Calculated properties

Compound & Space group & System & Functional & Remark & EA [eV] \\
\hline
magnesium hafnium arsenide MgHfAs$_{2}$ & R$\bar{3}$m, no. 166 & (11$\bar{2}$0) surface, 7.6 Å thick layer & HSE06 hybrid DFT & - & 3.99 \\
LiH2N & - & Ni substituting for Li in a sheet, 8.33% Ni & DFT-LDA & doubtful & 4.09 \\